Calculated properties

Q: What does r2SCAN meta-GGA give for the (010) surface plane of PdNiGe2 (P21/m) (5.3 Å thick layer)?
A: The ⟨dNN⟩ is 2.342 Å, the slab thickness d between the centres of the outermost atoms is 3.413 Å and the separation of the closest pair of atoms is 2.277 Å.

Q: What does GGA-PBEsol give for ordered Sn0.2Ge0.8Se0.8Te0.2 (R3m)?
A: The elastic stiffness c33 is 56.31 GPa, the elastic stiffness c44 is 35.22 GPa, the Poisson's ratio from the Hill-averaged bulk and shear moduli is 0.238, the longitudinal sound speed in the polycrystalline material is 3.793 km/s, the transverse acoustic velocity vT in polycrystalline form is 2.223 km/s and the ΘD (elastic) is 255.8 K.

Task: estimate the GGA-PBEsol result for Na2PbGeCl6 (R3).
Answer: density 3.338 g/cc, ⟨dNN⟩ 2.677 Å, unit cell dimension a 7.074 Å, unit cell dimension c 18.55 Å and mean bond length at the Na site for 6-fold coordination 2.813 Å

Q: What does GGA-PBEsol give for a sheet of At2Br?
A: The ionization energy is 5.73 eV.

Task: estimate the DFT-LDA result for the (10-10) surface of Mg3Ir2RhGa3 (P-62m) (12.6 Å film).
Answer: density of states N(E) averaged over approximately EF ± 0.2 eV 0.378 states/eV per atom

Q: What does GGA-PBEsol give for AlIn4GaP4As2 (Cm)?
A: The average volume per atom is 24.5 Å^3/atom.

Task: estimate the r²SCAN+D4 result for a neutral sulfur-on-selenium antisite in ordered Sr0.5Ca0.5S0.5Se0.5 (R3m) (28-atom simulation cell, with respect to the elemental phases).
Answer: defect formation enthalpy ΔHf -0.34 eV

Q: What does r²SCAN+D3(BJ) give for neutral nitrogen at an interstitial site in Ta3MoS7Se (R3m) (36 atoms per supercell)?
A: The density of states N(E) averaged over approximately EF ± 0.4 eV is 0.350 states/eV per atom.

Q: What does GGA-PBEsol give for the (110) surface plane of rock-salt SrS (6.3 Å thick layer)?
A: The computed band gap Eg is 1.37 eV.
Experiment gives bulk SrS (Fm-3m) a band gap of 4.1 eV (298 K).

Q: What does rMS-RPBEl give for a sheet of orthorhombic CuGeO3 (Pmma) (1 layer) (remark: not the ground state)?
A: The electron affinity χ is 5.44 eV.

Q: What does HSE06 hybrid DFT give for L21 MnCu2In?
A: The computed band gap Eg is 0.00 eV.

Q: What does r2SCAN meta-GGA give for SrPtZn (P4/nmm)?
A: The average volume per atom is 22.8 Å^3/atom.